Calculated properties

- monoclinic HfO2 in P21/c, C on O's site next to C on O's site, charge +2, on the O site with 3 Hf at 2.04 to 2.14 Å: r²SCAN (remark: such values missed their lab check) initial-state chemical shift of the oxygen 1s binding energy, referenced to the perfect lattice, for the atom with the higher value of 2 distinct kinds lying 3.1 Å from the centre of the defect 0.63 eV, oxygen 1s initial-state core-level shift (CLS) in binding energy with respect to the pristine crystal, for the one atom with the lower value among 2 inequivalent types 3.2 Å from the center of the defect 0.35 eV, initial-state chemical shift of the oxygen 1s binding energy, referenced to the perfect lattice, for the atom with the higher value of 2 distinct kinds lying 3.2 Å from the centre of the defect 0.88 eV, initial-state shift in O 1s core-electron binding energy (ΔCEBE) from its perfect-crystal value, for a single atom 3.8 Å from the defect center 0.81 eV, initial-state shift in O 1s core-electron binding energy (ΔCEBE) from its perfect-crystal value, for a single atom 4.0 Å from the defect center 0.66 eV
- α-quartz SiO2 in P3221, Al on Si's site next to S on O's site, charge +1: r²SCAN (remark: such values missed their lab check) initial-state O 1s BE shift vs. pristine bulk (one atom at 4.1 Å from the defect center, highest-valued of 3 distinct environments there) 1.29 eV, initial-state shift in Si 2p core-electron binding energy (ΔCEBE) from its perfect-crystal value, for a single atom 4.3 Å from the defect center 1.46 eV, initial-state shift in O 1s core-electron binding energy (ΔCEBE) from its perfect-crystal value, for a single atom 4.4 Å from the defect center 0.62 eV, initial-state shift in Si 2p core-electron binding energy (ΔCEBE) from its perfect-crystal value, for a single atom 4.4 Å from the defect center 1.45 eV, initial-state shift in O 1s core-electron binding energy (ΔCEBE) from its perfect-crystal value, for a single atom 5.8 Å from the defect center 1.13 eV